Simulation summary

r2SCAN+rVV10 gives the reaction Ru(chd)(CO)3 → RuC9H8O3* (in which its C bonds to the surface's O; Ru(chd)(CO)3 = tricarbonyl(1,3-cyclohexadiene)ruthenium) on model Ru native oxide: disordered RuO<sub>2</sub> overlayer on Ru(0001), 3.8 OH per nm² (supercell area of 1.57 nm²) (remark: one patch of a glass that a learned potential made) a bond distance of the new C-O bond in the final state of 1.41 Å.